Simulation summary

HSE06 hybrid DFT predicts that brookite (titanium dioxide) (strained +3.6% in shear between [010] and [001]) has a calculated band gap of 3.84 eV. As measured, unstrained TiO2 (brookite, Pbca) has a band gap of 3.0 eV.